First-principles data

Within r²SCAN on r²SCAN+rVV10 geometries, one Ar atom in a-Zr2Al2O7 (lowest-energy interstitial site of one cell, centre 2.15 Å from the nearest pristine host atom, shortest contact with the host Ar···O 2.60 Å) (remark: not checked against measurements; a learned potential made the glass) is found to have a solution energy (relative to the free gas, negative if bound) of 1.56 eV.

The vacancy–sulfur complex (V_Al–S_N) in aluminum nitride (total spin moment of 2 μB in the 0 charge state and 1 μB in the -1 charge state, with a metastable structure in the -1 charge state) was studied in HISS, where its mass-weighted structural difference ΔQ = (Σ m_i ΔR_i²)^½ between charge states 0 and -1 equals 1.23 amu^½ Å and its ΔR_max between charge states 0 and -1 equals 0.12 Å.

Within HSE06 on r²SCAN geometries, a Zn atom (bonded to 4 O; 3.98 Å from the defect) at an O vacancy (charge +2; the missing O was bonded to 4 Zn; nearest metals Zn at 2.1 Å, Zn at 2.4 Å, Zn at 2.6 Å, Zn at 3.0 Å and Ga at 3.2 Å) in amorphous Ga-Zn oxide (Ga:Zn = 1:5) (remark: such values missed their lab check; a learned potential made the glass; includes a lasting rearrangement of the glass) is found to have a ⁶⁷Zn C_Q of 17.1 MHz.

An O atom (bonded to 2 Ga and 1 Zn; 3.02 Å from the defect) at an O vacancy (charge +2; the missing O was bonded to 1 In, 1 Ga and 2 Zn; nearest metals Zn at 1.9 Å, Ga at 2.0 Å, Zn at 2.4 Å, In at 2.5 Å and Ga at 3.2 Å) in amorphous InGaZnO4 was studied in r²SCAN (remark: such values missed their lab check; a learned potential made the glass), where its ¹⁷O quadrupole coupling C_Q (eQV_zz/h) equals 6.24 MHz and its quadrupole asymmetry parameter η equals 0.39.

The reaction Si-H + HBr → Si-Br + H2 of one molecule with one Si-H bond in Si52N56H16 model of Si-rich a-SiN:H with 13% hydrogen content (typical bond, 1.48 Å, Si bonded to 1 H, 2 N, 1 Si, leaving H bonded to 1 Si) was studied in r²SCAN on r²SCAN+rVV10 geometries (remark: not checked against measurements; the glass is a bond-switching model; other bonds change too; the molecule is no longer intact at the start), where its insertion energy of the intact molecule from the gas phase to a site beside the bond in the empty glass equals 0.26 eV.

The reaction Ge-S + HCl → Ge-Cl + H-S of one molecule with one Ge-S bond in a-GeS2 (breaking one 2.35 Å bond, chosen for its low saddle-point energy, between an attacked Ge with 2 S ligands and a leaving S linking 2 Ge at an angle of 83°) was studied in rev-vdW-DF2 on r²SCAN+rVV10 geometries (remark: barely checked against measurements; a learned potential made the glass; probably about 0.2 eV too low, to judge by coupled cluster on molecules; the attacked bond doesn't fully break), where its relative TS energy ΔE_TS (w.r.t. the gas-phase reactant and guest-free glass) equals -0.10 eV.

the Si-N cleavage reaction in silicon nitride wet etching by aqueous H2F3⁻ (model cluster Si(OH)3-NHSi(OH)3) (3 extra explicit H2O, [etchant] = 1 M, associative pathway) was studied in ωB97M-V/SMD//B3LYP-D4 (remark: this method missed its lab check; ωB97M-V's Si-N barriers are far below those from measured etch rates), where its contribution of the gas-phase electronic energy to Δ‡G at T = 25 °C equals -129.3 kJ mol⁻¹, its continuum solvation contribution to the Gibbs energy of activation at 25 °C equals 82.2 kJ mol⁻¹, its ΔZPE term of the free-energy barrier ΔG‡ at 25 °C equals 20.8 kJ mol⁻¹, its thermal enthalpy contribution to ΔG‡ at 25 °C equals -5.5 kJ mol⁻¹ and its −TΔS contribution to ΔG‡ at 25 °C equals 69.1 kJ mol⁻¹.

The reaction O-SiHMe2* + O3 → O-SiHMe(OOOMe)* (oxidant's insertion; following O-H* + SiH2Me2 → O-SiHMe2* + H2; the grafted Si is bonded to one O of the surface) on α-cristobalite SiO2(101) with 4.9 single silanols per nm² (1.63 nm² cell) was studied in r²SCAN+rVV10 (remark: not checked against measurements), where its adsorption energy prior to reaction, negative for binding equals -0.38 eV and its reaction energy for the lowest-energy site found, from separated reactants to product equals -3.20 eV.

Within r²SCAN, an O atom (bonded to 1 In and 2 Ga; 3.21 Å from the defect) at an O vacancy with one H 3.0 Å away (charge -1; as H on metal; the missing O was bonded to 2 Ga and 1 Zn; the metals nearest to the vacant site are Zn at 1.8 Å, In at 2.0 Å, In at 2.5 Å, Ga at 3.3 Å and Ga at 3.5 Å) in amorphous In-Ga-Zn-O (In:Ga:Zn = 2:3:1) (remark: such values missed their lab check; a learned potential made the glass; metals trap two of the electrons, and in HSE06 such forms are almost never as stable as charge +1; includes a lasting rearrangement of the glass) is found to have a ¹⁷O quadrupole coupling C_Q (eQV_zz/h) of 4.34 MHz and a quadrupole asymmetry parameter η of 0.77.

Within HSE06, La on Hf's site next to La on Hf's site in monoclinic HfO2 (P21/c) (charge -1, spin 1/2, about C1 symmetry) (remark: this charge is never the stable one) is found to have a spin population summed over all Hf atoms of -0.03 electrons, a spin population summed over all La atoms of 0.01 electrons and a spin population summed over all O atoms of 1.02 electrons.

antimony(III) telluride (R-3m) (tetradymite structure, uniaxial tension along [10-10], other stresses relaxed) was studied in r²SCAN+rVV10 (remark: past the first instability in r2SCAN+rVV10), where its true stress in tension at 7.5% strain equals 3.71 GPa, its true stress in tension at 10% strain equals 4.43 GPa, its true stress in tension at 11.2% strain equals 4.50 GPa, its true stress in tension at 12.5% strain equals 4.60 GPa, its true stress in tension at 15% strain equals 5.03 GPa and its true stress in tension at 17.5% strain equals 5.53 GPa.

gaseous AlC4Cl2H10N in the saturated vapor over solid Al2(NHtBu)2Cl4 (molecular crystal, space group P21/c, Z = 2 in the primitive cell, hypothetical structure based on the Ga analogue) was studied in rev-vdW-DF2 (remark: this method missed its lab check on differences between like compounds; melting and decomposition are ignored; this method overstates metal-organics' vapor pressures, on average over tenfold; a very soft mode may overstate the entropy and pressure; this functional's sublimation energies depend on the pseudopotentials), where its mole fraction x at the 1 Torr vapor-pressure temperature equals 3.2e-10.

Mg at the fcc Ir Σ5 (310)[001] symmetric tilt GB (solute concentration at the boundary of 1 atom/0.94 nm²) was studied in GGA-PBEsol (remark: the same calculation in r2SCAN missed its lab check), where its minimum segregation energy over all sites, relative to a substitutional site in bulk Ir (negative if bound) equals -0.71 eV.

A vacancy of B in h-BN (P63/mmc) (net spin 1 μB at charge 0 and 2 μB at charge -1) was studied in DD-r²SCAN (remark: may be a broken-symmetry spin state; such values missed their lab check), where its lattice relaxation energy in charge state 0, starting from the relaxed structure of charge state -1 equals 0.49 eV, its Huang–Rhys factor S for relaxation in charge state 0 from the geometry of charge state -1 equals 5.8, its effective phonon energy ħΩ in charge state 0, along the 0/-1 configuration coordinate equals 71 meV, its lattice relaxation energy in charge state -1, starting from the relaxed structure of charge state 0 equals 0.48 eV, its Huang–Rhys factor S for relaxation in charge state -1 from the geometry of charge state 0 equals 5.9 and its effective phonon energy ħΩ in charge state -1, along the 0/-1 configuration coordinate equals 70 meV.

Within B2GP-PLYP-D3(BJ)//ωB97X-D3(BJ), the gas-phase dissociative electron attachment e⁻ + CrO2(OH)(OtBu) → CrO2(OtBu)⁻ + OH (remark: not checked against measurements; the double hybrid and the other functionals disagree) is found to have a thermochemical threshold at 0 K of 2.53 eV.

An O atom (neighbours In at 2.09 Å (which has 5 O), In at 2.15 Å (6 O), In at 2.18 Å (5 O), In at 2.31 Å (6 O); 2.48 Å from the defect) at an O vacancy (charge +2; the missing O was bonded to 4 In; nearest metals In at 2.1 Å, In at 2.3 Å, In at 2.5 Å, In at 2.6 Å and In at 3.3 Å) in amorphous oxide of In and Zn in the atomic ratio 2:1 was studied in HSE06 ΔSCF on r²SCAN geometries (remark: not checked against measurements; a learned potential made the glass; without the cell's charged background, about 0.2 eV higher per unit of positive charge), where its O 1s core-level binding energy shift relative to the O average in the defect-free film equals 0.15 eV.

Within HSE06, the V_GaH_2 complex near the Al2O3/GaN(0001) interface (at a depth of 0.8 Å in GaN, measured from interface 1 between its Ga face (0001) and Al2O3) (remark: one site in one model; this method missed its lab check) is found to have a Fermi-contact term A_iso for N-14, atom of highest spin density, q = 0 of 31.2 MHz.

Within LAK on r²SCAN geometries, an O atom (bonded to 3 Ga at 1.88 to 1.89 Å) (the lower in coupling of 2 such) in amorphous oxide of Ga and Zn in the atomic ratio 5:1 (undefected host, quenched structure no. 6) (remark: such values missed their lab check; a learned potential made the glass) is found to have a ¹⁷O quadrupole coupling C_Q (eQV_zz/h) of 5.36 MHz.

Hf on La's site next to a vacancy of La in hexagonal La2O3 (P-3m1) (charge -1, spin 1/2, about C1 symmetry) was studied in r²SCAN on HSE06 geometries (remark: this charge is never the stable one; not fully relaxed), where its spin population summed over all Hf atoms equals -0.01 electrons, its spin population summed over all La atoms equals -0.01 electrons and its spin population summed over all O atoms equals 1.02 electrons.

Within PBEsol on r²SCAN geometries, nickel diffusion by exchange with a vacancy in Mo3Al (Pm-3n) (replacing molybdenum, with a molybdenum-site vacancy as its partner) (remark: not checked against measurements; an upper bound; activation energies built on it missed their lab check) is found to have an activation energy for migration in the [010] direction of 2.94 eV, an upper bound on the migration barrier for three-dimensional diffusion of 3.12 eV and an E_saddle,max (solute hops) − E_min (solute–vacancy pair) of 1.93 eV.

An O atom (bonded to 3 Ga; 2.78 Å from the defect) at interstitial H (charge -1; as H on metal; nearest metals Ga at 1.6 Å, Ga at 1.8 Å, Ga at 2.8 Å, Ga at 2.9 Å and Ga at 3.0 Å) in amorphous Ga2O3 was studied in r²SCAN (remark: not checked against measurements; a learned potential made the glass; usually not the lowest form at this charge; without the cell's charged background, about 0.2 eV higher per unit of positive charge; with the core hole its sign may differ), where its O 1s binding energy shift in the initial-state approximation, relative to the O mean in the pristine film equals 0.44 eV and its defect-induced initial-state shift in the O 1s binding energy of the same atom equals -0.20 eV.

Within r²SCAN, one impact of a neutral 35 eV Ar atom on clean Cu(111) surface (incident along the normal, aimed at a point 0.1 Å from the middle of the widest gap between the top atoms, trajectory axis 1.36 Å from a surface-top Cu and 1.47 Å from another surface-top Cu, slab temperature 0 K, at maximum force on the projectile) (remark: not checked against measurements; one trajectory, not a mean) is found to have a relative potential energy (reference: substrate at rest, projectile far from the surface) of 16.64 eV.

Within optB88-vdW//rev-vdW-DF2, SiH4 adsorbed on Ru/Si-terminated CsCl-type RuSi(110) precovered with 6.2 CO per nm² (periodic surface cell of 0.97 square nanometres) (remark: the same calculation in rev-vdW-DF2 missed its lab check on clean surfaces; it may split as it lands; an adsorbed state may be short-lived) is found to have an adsorption energy relative to that on the clean surface (positive = destabilized) of 0.60 eV.

Within RPBE, a single Co adatom on Au(111) under 3% of biaxial compression (remark: not checked against measurements) is found to have a lowest-barrier direction's hop activation energy of 0.007 eV.

vacancy-compensated Na-doped wurtzite Zn0.67Mg0.33O (Na on 8.33% of cation sites, vacancies on 4.17% of O sites) (stress-free, Zn28Mg16Na4O46 SQS supercell, one configuration) was studied in r²SCAN+rVV10, where its mean Z*_⊥(O), perpendicular to c equals -1.93 e and its mean transverse (Born) effective charge Z*_T of O for displacement and polarization along c equals -2.00 e.

the oxygen interstitial (O_i) in the vicinity of the bixbyite In2O3(001)–amorphous Al2O3 interface (z = 5.0 Å into a-Al2O3 (z = 0 at interface 1), bonding neighbors: q = 0, 2 Al + 1 O, and q = -2, 3 Al) was studied in HSE06 (remark: one site in one model; its depth differs with its charge), where its net spin moment, q = -1 equals 1 μ_B, its nearest-neighbour distance of the O atom (O–Al), q = -1 equals 1.881 Å, its q_IAO(O), charge state -1 equals -0.50 e and its Hirshfeld spin population of the most spin-polarized atom, O, charge state -1 equals 0.79 μ_B.

the gas-phase silylation Ir(acac)3 + SiH4 → Ir(SiH3)(acac)2 + Hacac (Hacac: acetylacetone (enol), acac: acetylacetonate) was studied in ωB97M-V//ωB97X-D3(BJ) (remark: not checked against measurements), where its enthalpy change from reactants to products at 298 K equals 13.1 kJ mol⁻¹, its molar Gibbs energy change on reaction at 100 °C and a pressure of 1 bar equals -12.2 kJ mol⁻¹, its molar Gibbs energy change on reaction at 200 °C and a pressure of 1 bar equals -19.4 kJ mol⁻¹, its molar Gibbs energy change on reaction at 300 °C and a pressure of 1 bar equals -26.5 kJ mol⁻¹ and its molar Gibbs energy change on reaction at 400 °C and a pressure of 1 bar equals -33.7 kJ mol⁻¹.

gaseous W(NtBu) (name: (tert-butylimido)tungsten) was studied in binary-encounter-Bethe (BEB) theory on G0W0 levels//ωB97X-D3(BJ) (remark: not checked against measurements), where its maximum total ionisation cross section by electron impact equals 21.2 Å² and its E(σ_max) for electron-impact ionization equals 66 eV.

the gas-phase addition of HBr to WOCl4 to form W(OH)BrCl4 was studied in transition-state theory with Eckart tunneling on PBE0-D3(BJ)//ωB97X-D3(BJ) (remark: not checked against measurements; may be far slower at low pressure), where its log₁₀ of the rate coefficient in cm³ molecule⁻¹ s⁻¹ at 100 °C in the high-pressure limit equals -23.7, its log₁₀ of the rate coefficient in cm³ molecule⁻¹ s⁻¹ at 200 °C in the high-pressure limit equals -21.6, its log₁₀ of the rate coefficient in cm³ molecule⁻¹ s⁻¹ at 300 °C in the high-pressure limit equals -20.2 and its log₁₀ of the rate coefficient in cm³ molecule⁻¹ s⁻¹ at 400 °C in the high-pressure limit equals -19.1.

Within r²SCAN ΔSCF on HSE06+D3(BJ) geometries, an O atom (bonded to 1 H at 0.97 Å and 2 Al at 1.78 to 2.04 Å; 0.0 Å from the defect's centre; 1.7 Å into the amorphous Al2O3 from the interface) at an O dangling bond (backed by one Al) (charge -1; 1.7 Å into the amorphous Al2O3 from the interface) in a stack of non-crystalline Al2O3 on top of a single WSe2 monolayer (remark: atoms' shifts narrowly missed their lab check; one small model of the interface; includes a wider rearrangement of the stack; a bond of the stack has broken; the defect has rebonded away from its first site) is found to have a ΔBE (O 1s, same atom, with defect minus without) of 0.36 eV.

Within rev-vdW-DF2, the band of the symmetric Ta-C stretch of CH bonded to two C and two Ta (mixed with the skeletal bend at CH bonded to two C and two Ta; the higher in wavenumber of 2 such; one mode per cell) at the reacting site after the step RuCp2 → Ru(C5H5)* + C5H5* on bare Ta(110) (1.2 nm² cell) (remark: the product may have lower forms) is found to have an average length of the stretching bonds of 2.376 Å.

Within rev-vdW-DF2, the Rh(C2H4)2(acac) adsorbate on Rh(211) in the presence of 4.5 pre-adsorbed Si atoms per nm² (1.78 nm² cell, acac: acetylacetonate) (remark: this method missed its lab check on clean surfaces) is found to have an adsorption energy E_ads (negative = bound) of -2.92 eV.